Calculated properties

The reaction Si-H* + SiH3(NiPr2) → Si-SiH3* + HNiPr2 (ligand exchange on a hydrogen-ended surface) on Si(111), with one H on each top Si atom (1.15 nm² cell) was studied in HSE06-D3(BJ)//r²SCAN+rVV10 with a ωB97M-V cluster correction (remark: not checked against measurements; a lower path may exist), where its transition-state energy above the adsorbed reactants equals 1.19 eV, its E(TS) − E(separated reactants) equals 0.68 eV, its activation barrier for the reverse reaction, starting from the adsorbed products equals 1.02 eV and its effective barrier with desorption included (largest climb from any state to a later one along the reaction path) equals 1.19 eV.

The etch step (*O)Si(OH)3 + HF(g) → *OH + SiF(OH)3(g) (HF breaking the last Si-O back bond; once the site has reacted with 2 H2O) on α-cristobalite SiO2(101) surface with 4.9 single silanols/nm² (1.63 nm² cell) was studied in rev-vdW-DF2//r²SCAN+rVV10 (remark: r2SCAN+rVV10 missed its lab check on barriers), where its intrinsic activation barrier (referenced to the adsorbed reactants) equals 1.44 eV, its ΔE‡ measured from the separated reactants equals 0.73 eV and its Ea,rev (from adsorbed products) equals 1.56 eV.

Within RPBE//r²SCAN+rVV10, the reaction Si2H6(g) + Cl* → SiH3* + SiH3Cl(g) (exchange with a surface group; the two bonds swap partners) at a surface Ge atom next to Si on Cl-covered Si(001)-2×1 (2.36 nm² cell) (remark: not checked against measurements) is found to have a transition-state energy relative to the adsorbed state of 2.93 eV, an apparent barrier referenced to separated reactants of 3.09 eV and an Ea,rev (from adsorbed products) of 2.37 eV.